Computed values

Within r2SCAN meta-GGA, As2 Rh1 Ru1 [Pmn2₁] is found to have a volume of 15.4 Å³ per atom.